DFT results

Task: estimate the r²SCAN+rVV10 result for an unsupported (001) nanosheet of 2 cation layers taken from the θ polymorph of Al$_{2}$O$_{3}$ (C2/m) (indices in the a, b, c = 11.8, 2.9, 5.6 Å setting, adsorbate-free) (remark: not checked against measurements; the film left that phase as it relaxed, and what it became depends on the search).
Answer: surface excess energy per unit area relative to the parent crystal, averaged over both sides 1.363 J m⁻², energy relative to the bulk α (corundum, R-3c) phase 804.1 meV per cation and absolute vacuum-level difference between the two surfaces 0.00 eV

Q: What does LAK ΔSCF on r²SCAN geometries give for an added O atom (bonded to 3 Hf at 2.10 to 2.20 Å and 1 Ti at 2.16 Å; 2.1 Å into the monoclinic HfO2(010) from the electrode's outer plane) at interstitial O (2.1 Å into the monoclinic HfO2(010) from the electrode's outer plane) in a stack of TiN(001)/monoclinic HfO$_{2}$(010)/TiN(001) capacitor (remark: atoms' shifts narrowly missed their lab check; one small model of the interface; the stack has a lower, rebuilt form; includes a wider rearrangement of the stack; atoms move off their sites; the shift's zero is unsure by a few tenths of an eV)?
A: The O 1s core-level binding-energy shift ΔE$_{B}$ from the mean peak position 3 to 5.5 Å from the metal in monoclinic HfO$_{2}$(010) with the defect absent is 0.20 eV.

Q: What does DD-PBE0 on HSE06 geometries give for Cr$_{\mathrm{Ga}}$ in InGaZnO$_{4}$ (IGZO) [P2/m] (row-ordered Ga/Zn, charge state +1, S = 1, approximately Cs symmetry)?
A: The total spin population on the Cr atoms is 1.94 electrons, the total spin population on the Ga atoms is 0.01 electrons, the total spin population on the In atoms is 0.01 electrons, the total spin population on the O atoms is 0.04 electrons and the total spin population on the Zn atoms is 0.00 electrons.

Q: What does binary-encounter-Bethe (BEB) theory on Hartree-Fock orbitals with an ωB97M-V threshold give for gaseous Ge(O)H (name: hydridooxogermanium) (remark: not checked against measurements; its ionization threshold is unsure)?
A: The electron energy E$_{max}$ at peak ionization cross section is 70 eV.

Task: estimate the RPBE result for Co substituting for Si at the asymmetric 61.9° grain boundary (1 -5 5)/(-7 -1 1) (Σ17) in fluorite CoSi2 (lowest arrangement found, 1.98 antisite atoms per nm²) (remark: not checked against measurements; may depend on the cell's size).
Answer: mean energy of segregation per antisite defect from a substitutional lattice site in bulk CoSi$_{2}$ (negative if exothermic) -1.57 eV

Q: What does r²SCAN+rVV10 give for Cd-substituted polar orthorhombic HfO$_{2}$ with Cd on 6.25% of cation sites and 3.12% of the O sites vacant to compensate it (σ = 0, one Hf$_{30}$Cd$_{2}$O$_{62}$ SQS supercell, coherent polarization reversal with polar/spacer layer exchange)?
A: The saddle-point volume per cation site is 33.43 Å^3 and the calculated E$_{gap}$ (at the transition state) is 3.84 eV.

Task: estimate the harmonic transition-state theory on optB88-vdW//rev-vdW-DF2 result for O$_{2}$(ads) → 2 O(ads) on Ru(0001) covered with 2.9 C$_{2}$H$_{5}$ nm⁻² (surface cell area 1.02 nm²) (remark: the same calculation in rev-vdW-DF2 missed its lab check on clean surfaces' barriers; an adsorbed state may be short-lived; it may split as it lands; the layer rearranges into a higher form than its reference, and a lower one may exist; the search may have missed a lower arrangement of the layer; no saddle, as the path falls straight to the products).
Answer: log10 of the forward rate constant in s⁻¹ at 200 °C 13.0, log10 of the forward rate constant in s⁻¹ at 300 °C 13.1 and log10 of the forward rate constant in s⁻¹ at 400 °C 13.1

Q: What does a collision-limit estimate on ωB97M(2)//PBE0-D3(BJ) with Lindemann falloff give for the gas-phase reaction Al(CH3CH(CH2)CH3)2Cl → Al(CH3CH(CH2)CH3)Cl + CH3CH(CH2)CH3 (remark: not checked against measurements)?
A: The log10(k$_{max}$ / s⁻¹) at 300 °C in 100 Pa N$_{2}$, with k$_{max}$ an upper bound on the rate constant is -10.1.

Q: What does PBE0-D3(BJ) on r²SCAN+rVV10 geometries give for the reaction Si-O + HF → Si-F + H-O of one molecule with one Si-O bond in amorphous Al2SiO5 (at one 1.63 Å bond picked as typical, with the attacked Si bonded to 4 O, and the leaving O to 2 Si at an angle of 170° to the bond) (remark: barely checked against measurements; a learned potential made the glass; other bonds change too; probably about 0.2 eV too low, to judge by coupled cluster on molecules; the search is unsure in glasses with a metal; the highest of 2 saddles; includes the molecule's move from another atom, where it may react more easily)?
A: The barrier height from the molecule's lowest-energy configuration adjacent to the bond is 1.30 eV.

Q: What does r²SCAN+rVV10 give for Si2H6 adsorbed on a-Si$_{3}$N$_{4}$ with an areal density of 4.3 per nm² for NH$_{2}$ and 4.3 per nm² for NH (1.16 nm² supercell) (remark: one patch of a glass that a learned potential made; the slab has a lower form)?
A: The change in the cell's dipole moment on adsorption (positive if its positive end points outward) is -0.13 e Å, the zero-point energy correction to the adsorption energy is 0.05 eV and the adsorption entropy ΔS$_{ads}$ at 250 °C and 1 bar, harmonic approximation is -146 J/(mol K).

Q: What does transition-state theory on ωB97M(2)//PBE0-D3(BJ) give for the gas-phase reaction LaMe3 + NH3 → LaMe2(NH2) + CH4 (remark: not checked against measurements; the reactants first form a complex; the barrier from the reactants' complex may be much higher)?
A: The log10(k$_{obs}$/s⁻¹) under pseudo-first-order conditions, 100 Pa co-reactant, 200 °C is 7.0, the log10(k$_{obs}$/s⁻¹) under pseudo-first-order conditions, 100 Pa co-reactant, 300 °C is 6.2 and the log10(k$_{obs}$/s⁻¹) under pseudo-first-order conditions, 100 Pa co-reactant, 400 °C is 5.7.

Q: What does rev-vdW-DF2//r²SCAN+rVV10 give for the reaction SiMe2(NMe2)2 → C6H17N2Si* + H* (by C-H scission; SiMe2(NMe2)2 = bis(dimethylamino)dimethylsilane) on bare copper(111) (0.88 nm² supercell) (remark: r2SCAN+rVV10 missed its lab check on barriers)?
A: The activation energy from the adsorbed state is 0.92 eV and the energy of the transition state with respect to the separated reactants is 0.15 eV.